{"compound": "rhombohedral In₂Ga₃As₂Sb₃", "space_group": "R3m, rhombohedral", "system": "same cell size and shape as In₂Ga₃P₂Sb₃", "method": "DFT-r2SCAN", "DOS near E_F (about ±0.2 eV) [states/eV per atom]": 0.029}
{"compound": "tetragonal CaLaN", "space_group": "P4/nmm, tetragonal", "system": "same cell size and shape as BaLaN", "method": "DFT (LDA)", "DOS near E_F (about ±0.2 eV) [states/eV per atom]": 0.543}
{"compound": "orthorhombic Ba₃Pd₂Zn₂", "space_group": "Immm, orthorhombic", "method": "MS-PBEl", "DOS near E_F (about ±0.2 eV) [states/eV per atom]": 0.589}
{"compound": "trigonal MoSnS₂Te₂", "space_group": "P3̄m1, trigonal", "system": "same cell size and shape as ZrSnS₂Te₂", "method": "DFT (LDA)", "remark": "doubtful", "DOS near E_F (about ±0.2 eV) [states/eV per atom]": 0.848}
{"compound": "orthorhombic Hf₂TaSi₂Ge", "space_group": "Cmmm, orthorhombic", "method": "DFT-r2SCAN", "DOS near E_F (about ±0.2 eV) [states/eV per atom]": 0.453}
{"compound": "LaNi4Ag", "space_group": "F-43m", "method": "SCAN", "DOS near E_F (about ±0.2 eV) [states/eV per atom]": 1.044}
{"compound": "CsCl-type CoSi", "space_group": "Pm-3m", "method": "PBEsol+SOC", "DOS near E_F (about ±0.2 eV) [states/eV per atom]": 0.901, "largest single-site spin moment (m_max) [μB]": 0.473, "max. abs. orbital moment on a single atom [μB]": 0.012}
{"compound": "Fe2CoGe", "space_group": "F-43m", "system": "+2% uniaxial strain along [001], other dimensions held", "method": "rMS-RPBEl", "DOS near E_F (about ±0.2 eV) [states/eV per atom]": 0.473, "⟨v_F⟩ [10⁵ m/s]": 3.801, "spin polarisation of the electronic states near the Fermi level [%]": 23.71, "largest single-site spin moment (m_max) [μB]": 2.716}
{"compound": "Mg2La2Sb2O", "space_group": "I4/mmm", "method": "DFT-r2SCAN", "DOS near E_F (about ±0.2 eV) [states/eV per atom]": 0.548, "isotropic shear modulus μ (Hill approximation) [GPa]": 42.95, "Hill-averaged Young's modulus [GPa]": 107.4, "elastic constant C11 [GPa]": 112.7, "elastic constant C12 [GPa]": 61.65, "elastic constant C13 [GPa]": 38.05}
{"compound": "tetragonal Nb₈Re", "space_group": "I4/mmm, tetragonal", "method": "DFT-PBEsol", "DOS near E_F (about ±0.2 eV) [states/eV per atom]": 1.091, "isotropic shear modulus μ (Hill approximation) [GPa]": 38.94, "Hill-averaged Young's modulus [GPa]": 109.7, "elastic constant C11 [GPa]": 292.3, "elastic constant C12 [GPa]": 143.4, "elastic constant C13 [GPa]": 159.8}
{"compound": "trigonal Pt₂PdSe₆", "space_group": "P3̄1m, trigonal", "system": "+2.25% shear deformation between [112̄0] and [11̄00]", "method": "rVV10", "DOS near E_F (about ±0.2 eV) [states/eV per atom]": 0.286, "ΔE vs. the undeformed cell [meV per atom]": 1.607, "shear stress σ_s [GPa]": 1.059}
{"compound": "orthorhombic Ca₂Ir₂Al", "space_group": "Immm, orthorhombic", "system": "+0.75% uniaxial strain parallel to [001]", "method": "DFT-PBEsol", "DOS near E_F (about ±0.2 eV) [states/eV per atom]": 0.456, "ΔE vs. the undeformed cell [meV per atom]": 0.365, "uniaxial stress (tension positive) [GPa]": 0.784}
{"compound": "orthorhombic CoSn₄", "space_group": "Ccce, orthorhombic", "method": "HISS", "DOS near E_F (about ±0.2 eV) [states/eV per atom]": 0.224}
{"compound": "tetragonal Zr₂WAu", "space_group": "P4/mmm, tetragonal", "method": "M06-SX", "DOS near E_F (about ±0.2 eV) [states/eV per atom]": 0.468, "⟨v_F⟩ [10⁵ m/s]": 7.052}
{"compound": "ε-Ti₂N", "method": "AM05", "DOS near E_F (about ±0.2 eV) [states/eV per atom]": 0.479}
{"compound": "cubic TaPt₃", "space_group": "Pm3̄m, cubic", "system": "under biaxial strain of +2% in the (110) plane, other dimensions fixed", "method": "optB88-vdW", "DOS near E_F (about ±0.2 eV) [states/eV per atom]": 1.379, "⟨v_F⟩ [10⁵ m/s]": 2.351}
{"compound": "orthorhombic Ti₂ZnGa₃", "space_group": "Cmmm, orthorhombic", "method": "HISS", "DOS near E_F (about ±0.2 eV) [states/eV per atom]": 0.270}
{"compound": "InGa2P2Sb", "space_group": "Imm2", "system": "+0.5% biaxial strain in the (010) plane", "method": "DFT-PBEsol", "DOS near E_F (about ±0.2 eV) [states/eV per atom]": 0.018, "ΔE vs. the undeformed cell [meV per atom]": 0.442, "direction-averaged in-plane stress σ_ip (positive for tension) [GPa]": 0.662}
{"compound": "cubic MgScIr₄", "space_group": "F4̄3m, cubic", "system": "+0.5% uniaxial strain parallel to [111]", "method": "DFT-r2SCAN", "DOS near E_F (about ±0.2 eV) [states/eV per atom]": 0.849, "ΔE vs. the undeformed cell [meV per atom]": 0.367, "uniaxial stress (tension positive) [GPa]": 1.428}
{"compound": "rhombohedral Ba₂Pt", "space_group": "R3̄m, rhombohedral", "method": "DFT-PBEsol", "DOS near E_F (about ±0.2 eV) [states/eV per atom]": 0.504, "⟨v_F⟩ [10⁵ m/s]": 4.313}
{"compound": "tetragonal PdNi₂Zn", "space_group": "P4/mmm, tetragonal", "system": "same cell size and shape as PdNi₂Al", "method": "DFT-PBEsol", "DOS near E_F (about ±0.2 eV) [states/eV per atom]": 0.992, "⟨v_F⟩ [10⁵ m/s]": 2.875, "spin polarisation of the electronic states near the Fermi level [%]": -40.12, "isotropic shear modulus μ (Hill approximation) [GPa]": 66.09, "Hill-averaged Young's modulus [GPa]": 177.8, "elastic constant C11 [GPa]": 235.3}
{"compound": "tetragonal Ca₂IrNi₃P₄", "space_group": "P4̄m2, tetragonal", "system": "P = 8 GPa", "method": "DFT-PBEsol", "DOS near E_F (about ±0.2 eV) [states/eV per atom]": 0.506}
{"compound": "rhombohedral CuNbSe₃", "space_group": "R3̄, rhombohedral", "method": "MS2", "DOS near E_F (about ±0.2 eV) [states/eV per atom]": 0.340}
{"compound": "HgF", "space_group": "P63mc", "method": "rev-vdW-DF2", "DOS near E_F (about ±0.2 eV) [states/eV per atom]": 0.295, "⟨v_F⟩ [10⁵ m/s]": 6.668, "total energy with respect to the I4/mmm structure [meV per atom]": 316.9}
{"compound": "Co2B3", "space_group": "P63/mmc", "method": "DFT-PBEsol", "DOS near E_F (about ±0.2 eV) [states/eV per atom]": 0.477, "isotropic shear modulus μ (Hill approximation) [GPa]": 105.8, "Hill-averaged Young's modulus [GPa]": 282.1, "elastic constant C11 [GPa]": 325.1, "elastic constant C12 [GPa]": 242.4, "elastic constant C13 [GPa]": 213.7}
{"compound": "tetragonal In₄MnPd₅", "space_group": "P4/mmm, tetragonal", "method": "DFT-PBEsol", "remark": "not the ground state", "DOS near E_F (about ±0.2 eV) [states/eV per atom]": 0.395, "spin polarisation of the electronic states near the Fermi level [%]": -7.22, "isotropic shear modulus μ (Hill approximation) [GPa]": 35.38, "Hill-averaged Young's modulus [GPa]": 97.97, "elastic constant C11 [GPa]": 159.4, "elastic constant C12 [GPa]": 133.5}
{"compound": "tetragonal CrZr₂NbN₄", "space_group": "I4̄m2, tetragonal", "method": "DFT-r2SCAN", "DOS near E_F (about ±0.2 eV) [states/eV per atom]": 0.321, "spin polarisation of the electronic states near the Fermi level [%]": 19.62, "largest single-site spin moment (m_max) [μB]": 3.181}
{"compound": "La3Cu2Zn4", "space_group": "C2/m", "system": "+3.6% shear strain between [100] and [010]", "method": "HISS", "DOS near E_F (about ±0.2 eV) [states/eV per atom]": 0.656, "ΔE vs. the undeformed cell [meV per atom]": 1.369, "shear stress σ_s [GPa]": 0.607}
{"compound": "monoclinic TaNb₃AsP₃", "space_group": "Cm, monoclinic", "system": "P = 20 GPa", "method": "rSCAN", "DOS near E_F (about ±0.2 eV) [states/eV per atom]": 0.114}
{"compound": "tetragonal Pd₆SiSb", "space_group": "P4/mmm, tetragonal", "method": "DFT-r2SCAN", "DOS near E_F (about ±0.2 eV) [states/eV per atom]": 0.423}
{"compound": "beta-Mo₂N", "system": "+2.4% shear deformation between [110] and [001]", "method": "DFT-PBEsol", "DOS near E_F (about ±0.2 eV) [states/eV per atom]": 0.674, "ΔE vs. the undeformed cell [meV per atom]": 1.252, "shear stress σ_s [GPa]": 1.526}
{"compound": "monoclinic AuAsSe", "space_group": "P2₁/m, monoclinic", "system": "P = 3 GPa", "method": "DFT-PBEsol", "remark": "doubtful", "DOS near E_F (about ±0.2 eV) [states/eV per atom]": 0.345}